## WSi3C4 [Amm2]
r2SCAN results
first-shell Si bond distance (max.): 1.967 Å